| formula | space group | system | theory | remark | result |
|---|---|---|---|---|---|
| Al2As5BGa2 | R3m | - | r2SCAN50 | - | volume 20.5 Å³/atom |
| CaCu3Sc2 | P4/mmm | - | optB88-vdW | - | density of states within about 0.2 eV of the Fermi level 0.801 states/eV per atom |
| GaAlBAs3 | P3m1 | - | SevenNet-0 (machine-learned potential) | - | formation energy -0.12 eV/atom |
| Se3W | Im-3 | -1% (001) biaxial strain | MACE-MPA-0 (machine-learned potential) | without LO-TO splitting | highest zone-center phonon 236 cm-1 |